Calculated properties

Calculations on gaseous NbF5(NMe3) (name: pentafluoro(trimethylamine)niobium) with binary-encounter-Bethe (BEB) theory on Hartree-Fock orbitals with an ωB97M-V threshold (remark: not checked against measurements) yield a total electron-impact ionization cross section at 100 eV of 16.9 Å², a total electron-impact ionization cross section at 200 eV of 14.9 Å², a total electron-impact ionization cross section at 500 eV of 9.58 Å² and a total electron-impact ionization cross section at 1000 eV of 6.03 Å². With binary-encounter-Bethe (BEB) theory on G0W0 levels//ωB97X-D3(BJ), we obtain for gaseous BCl2(hfac) (name: dichloro(hexafluoroacetylacetonato)borane) (remark: not checked against measurements) a total electron-impact ionization cross section at 100 eV of 25.0 Å², a total electron-impact ionization cross section at 200 eV of 21.6 Å², a total electron-impact ionization cross section at 500 eV of 13.7 Å² and a total electron-impact ionization cross section at 1000 eV of 8.54 Å². With binary-encounter-Bethe (BEB) theory on G0W0 levels//ωB97X-D3(BJ), we obtain for gaseous GeF3 (name: trifluorogermyl radical) (remark: not checked against measurements) a total electron-impact ionization cross section at 100 eV of 6.21 Å², a total electron-impact ionization cross section at 200 eV of 5.60 Å², a total electron-impact ionization cross section at 500 eV of 3.66 Å² and a total electron-impact ionization cross section at 1000 eV of 2.32 Å². With binary-encounter-Bethe (BEB) theory on G0W0 levels//ωB97X-D3(BJ), we obtain for gaseous CF2=CH (name: 2,2-difluorovinyl radical) (remark: not checked against measurements) a total electron-impact ionization cross section at 100 eV of 6.13 Å², a total electron-impact ionization cross section at 200 eV of 5.38 Å², a total electron-impact ionization cross section at 500 eV of 3.44 Å² and a total electron-impact ionization cross section at 1000 eV of 2.16 Å². With binary-encounter-Bethe (BEB) theory on G0W0 levels//ωB97X-D3(BJ), we obtain for gaseous GeCl3(OMe) (name: trichloro(methoxy)germane) (remark: not checked against measurements) a total electron-impact ionization cross section at 100 eV of 16.7 Å², a total electron-impact ionization cross section at 200 eV of 13.1 Å², a total electron-impact ionization cross section at 500 eV of 7.59 Å² and a total electron-impact ionization cross section at 1000 eV of 4.57 Å². With binary-encounter-Bethe (BEB) theory on G0W0 levels//ωB97X-D3(BJ), we obtain for gaseous TiCl3(OMe) (name: trichloro(methoxo)titanium) (remark: not checked against measurements) a total electron-impact ionization cross section at 100 eV of 17.6 Å², a total electron-impact ionization cross section at 200 eV of 14.0 Å², a total electron-impact ionization cross section at 500 eV of 8.23 Å² and a total electron-impact ionization cross section at 1000 eV of 4.99 Å². Calculations on gaseous CrOCl3 (name: trichlorooxochromium) with binary-encounter-Bethe (BEB) theory on G0W0 levels//ωB97X-D3(BJ) (remark: not checked against measurements) yield a total electron-impact ionization cross section at 100 eV of 14.1 Å², a total electron-impact ionization cross section at 200 eV of 11.4 Å², a total electron-impact ionization cross section at 500 eV of 6.86 Å² and a total electron-impact ionization cross section at 1000 eV of 4.19 Å². With binary-encounter-Bethe (BEB) theory on G0W0 levels//ωB97X-D3(BJ), we obtain for gaseous SnO (name: tin monoxide) (remark: not checked against measurements) a total electron-impact ionization cross section at 100 eV of 5.86 Å², a total electron-impact ionization cross section at 200 eV of 4.56 Å², a total electron-impact ionization cross section at 500 eV of 2.64 Å² and a total electron-impact ionization cross section at 1000 eV of 1.59 Å². Calculations on gaseous VF3 (name: vanadium trifluoride) with binary-encounter-Bethe (BEB) theory on G0W0 levels//ωB97X-D3(BJ) (remark: not checked against measurements) yield a total electron-impact ionization cross section at 100 eV of 6.96 Å², a total electron-impact ionization cross section at 200 eV of 6.47 Å², a total electron-impact ionization cross section at 500 eV of 4.34 Å² and a total electron-impact ionization cross section at 1000 eV of 2.78 Å². Calculations on gaseous AsH2Cl (name: chloroarsine) with binary-encounter-Bethe (BEB) theory on G0W0 levels//ωB97X-D3(BJ) (remark: not checked against measurements) yield a total electron-impact ionization cross section at 100 eV of 7.81 Å², a total electron-impact ionization cross section at 200 eV of 5.82 Å², a total electron-impact ionization cross section at 500 eV of 3.24 Å² and a total electron-impact ionization cross section at 1000 eV of 1.92 Å². Calculations on gaseous YCl3(OMe2) (name: trichloro(dimethyl ether)yttrium) with binary-encounter-Bethe (BEB) theory on G0W0 levels//ωB97X-D3(BJ) (remark: not checked against measurements) yield a total electron-impact ionization cross section at 100 eV of 21.4 Å², a total electron-impact ionization cross section at 200 eV of 16.8 Å², a total electron-impact ionization cross section at 500 eV of 9.74 Å² and a total electron-impact ionization cross section at 1000 eV of 5.87 Å². With binary-encounter-Bethe (BEB) theory on G0W0 levels//ωB97X-D3(BJ), we obtain for gaseous ZnCl(NSi2H6) (name: chloro(disilylamido)zinc) (remark: not checked against measurements) a total electron-impact ionization cross section at 100 eV of 15.5 Å², a total electron-impact ionization cross section at 200 eV of 12.5 Å², a total electron-impact ionization cross section at 500 eV of 7.58 Å² and a total electron-impact ionization cross section at 1000 eV of 4.70 Å².